Computed values

Q: What does HSE06 give for BiTeOF7 in No. 4?
A: The total magnetic moment per atom is 0.0 μ_B/atom.

Task: estimate the r²SCAN+rVV10 result for AsP3 in No. 11.
Answer: calculated E_g^dir 0.11 eV

Task: estimate the r²SCAN+rVV10 result for B8 MgTe.
Answer: weighted surface energy of the Wulff shape 0.56 J/m2, fraction of the Wulff shape covered by the predominant {hkl} family 39 %, degree of flatness of the equilibrium particle shape 1.08, elongation of the equilibrium crystal habit 1, equilibrium crystal shape (ECS) sphericity Ψ 0.96 and formation energy ΔE_f for a 5 nm crystallite -0.893 eV/atom

Q: What does r2SCAN give for KAlSi4Te10 in I-4?
A: The V/N is 45 Å3/atom.

Task: estimate the vdW-DF-cx result for Rb3Rh2I9 in No. 167.
Answer: formation enthalpy -0.8 eV/atom

Experiment gives Bi4SnTe7 (P-3m1) a formation enthalpy of -255.8 kJ/mol (298 K, EMF).
Task: estimate the rev-vdW-DF2 result for Bi4SnTe7 in No. 164.
Answer: formation enthalpy -0.2 eV/atom

Q: What does r2SCAN give for the (120) surface of BiMg8RhSn14O40 in Pm (remark: may be polar)?
A: The γ_surf is 0.9 J/m2.

Q: What does r²SCAN, against HSE06's band edges give for interstitial H in YCu2ScTe2Se2 in P3m1?
A: The donor transition level below the conduction band minimum is 1.13 eV, the acceptor ionisation energy (E_A − E_V) is 0.23 eV, the min(E_T − E_V, E_C − E_T) for the deepest defect level is 0.23 eV and the formation energy of H_i⁺ at the VBM is 1.46 eV.

Q: What does the study of adsorption in HSE06+D4 (starting from r²SCAN's structures) give for a (100)-oriented surface of Li9Ti20N30 in No. 5?
A: The HSE06-D4 E_ad of Cl is -2.97 eV.

Q: What does r2SCAN give for SrSiP2 in No. 92?
A: The theoretical density is 3.21 g/cc, the decomposition energy (negative if stable) is -14 meV/atom and the cohesive energy per atom is 4.16 eV/atom.

Task: estimate the r2SCAN result for SrScHf2N4 in No. 74.
Answer: total magnetic moment per atom 0.0 μ_B/atom

Task: estimate the r²SCAN+rVV10 result for RbIn4As3S2 in No. 115.
Answer: B_0 44 GPa

Task: estimate the r2SCAN result for Ta4Rh13Pt3 in No. 123.
Answer: theoretical density 15.13 g/cc, decomposition energy (negative if stable) 37 meV/atom, cohesive energy per atom 6.51 eV/atom and Fermi-level density of states 0.68 per eV per atom

Q: What does r2SCAN give for In6IrO12 in No. 148?
A: The theoretical density is 7.66 g/cc, the decomposition energy (negative if stable) is 22 meV/atom and the cohesive energy per atom is 4.52 eV/atom.

Task: estimate the r2SCAN result for Li7Pt2Ag9Sn6 in No. 156.
Answer: total magnetic moment per atom 0.0 μ_B/atom

Task: estimate the r2SCAN result for Bi2Si4O11 in P42/m (remark: with most of the surface rearranged).
Answer: weighted surface energy of the Wulff shape 0.48 J/m2, fraction of the Wulff shape covered by the predominant {hkl} family 84 %, degree of flatness of the equilibrium particle shape 1, elongation of the equilibrium crystal habit 2.91, equilibrium crystal shape (ECS) sphericity Ψ 0.75 and formation energy ΔE_f for a 5 nm crystallite -2.398 eV/atom